hexagonal ScGa3C3 (P63/mmc, no. 194) | GGA-PBEsol | computed electronic band gap: 0.32 eV
Ba2TiSnS6 (P4mm), -2.4% biaxial strain in the (001) plane, other dimensions held | r²SCAN+rVV10 | computed electronic band gap: 0.00 eV
monoclinic Rb2BaSn2Se4 (C2/m, no. 12) | HSE | computed electronic band gap: 1.15 eV
monoclinic HfSn3O8 (P2, no. 3), at p = 6 GPa | HSE06@PBE | computed electronic band gap: 4.38 eV
FeCo2Ni9 (P4/mmm), at 4 GPa | HSEsol | computed electronic band gap: 0.00 eV
monoclinic PbLaAgSe3 (P21/m, no. 11) | HSE | computed electronic band gap: 2.00 eV
trigonal V3Se2Te4 (P3m1, no. 156), ferromagnetic | MGGAC | computed electronic band gap: 0.00 eV
Hf3ZrS5Te3 (P3m1) | HSE06+D3(BJ) | computed electronic band gap: 0.00 eV
triclinic ordered ScSi0.25Ge0.75 (P-1, no. 2), P-1 chemical order, 25% hetero-pairs | r²SCAN | computed electronic band gap: 0.00 eV
rhombohedral BaGa2In2O7 (R32, no. 155) | HSE | computed electronic band gap: 3.20 eV
tetragonal ordered Sr0.5Ca0.5SnO3 (P4/mmm, no. 123) | GW (G0W0 from HSE06) | computed electronic band gap: 4.14 eV
tetragonal Y2Pt2In (P4/mbm, no. 127), biaxial ε_∥ = -1.5%, (001) plane | HSE | computed electronic band gap: 0.00 eV
monoclinic Mg4HgPbSe4Te2 (Cm, no. 8) | DD-RSH-CAM | computed electronic band gap: 1.97 eV
Cu3AgZn2Si2Te8 (C2), -0.5% biaxial strain in the (010) plane | GGA-PBEsol | computed electronic band gap: 0.18 eV
tetragonal Pb3Zn3S2Te4 (P4mm, no. 99) | HSEsol | computed electronic band gap: 0.00 eV
Ti3MoSi4 (Pmmm), +3% biaxial strain in the (001) plane | rSCAN | computed electronic band gap: 0.00 eV
Y3Os2Au (P4/mmm) | HSEsol | computed electronic band gap: 0.00 eV
InGaAlAs3 (I4mm) | vdW-DF-cx | computed electronic band gap: 0.00 eV
orthorhombic Fe4PtPdNi2 (Cmmm, no. 65), at p = 2.5 GPa | HSE | computed electronic band gap: 0.00 eV
Co2Ga2Se5 (P-3m1), at 4.5 GPa | PBEsol+DMFT | computed electronic band gap: 0.00 eV
tetragonal ordered LuW0.5Mo0.5 (P4mm, no. 99), fixed Sc2WMo cell | r²SCAN | computed electronic band gap: 0.00 eV
tetragonal La2In2Ge2O (I4/mmm, no. 139), fixed La2Y2Ge2O cell | r²SCAN | computed electronic band gap: 0.00 eV
orthorhombic ZrNbCN (Pmma, no. 51), +1% (001) biaxial strain, out-of-plane dimension fixed | HISS | computed electronic band gap: 0.00 eV
triclinic Al5GaN5As (P1, no. 1), biaxial ε_∥ = +1.2%, (001) plane | GGA-PBEsol | computed electronic band gap: 0.69 eV